Simulation summary

| Crystal | Case | Functional | Remark | Result |
|---|---|---|---|---|
| amorphous phase of In-Ga-Zn-O with 3:2:1 cation stoichiometry | O atom (neighbours Ga at 1.83 Å (which has 4 O), In at 2.05 Å (5 O), In at 2.14 Å (6 O)), quenched sample no. 1, free of defects, convolved with a 1 eV broadening function, energies calibrated on the observed peak of ZnO | r2SCAN with half a core hole | not checked against measurements; a learned potential made the glass | σ_peak (O K-edge absorption, 1st of 2 peaks) 1.36 Mb; peak absorption cross section at the oxygen K edge (2nd peak out of 2) 0.57 Mb |
| interstitial O near the Al2SiO5/GaN(0001) interface | 0.0 Å into the amorphous Al2SiO5 from interface 2, the N face, (000-1), of GaN against Al2SiO5, bonded to 1 Al + 3 Ga at charge +2, bonded to 1 Ga + 2 Si at charge -2 | HSE06 | one site in one model; includes a wider rearrangement of the stack; the defect moves or rebonds away from this site; its depth differs with its charge; this method missed its lab check | effective electron correlation energy, U_eff, of the defect in charge state +1 -2.59 eV |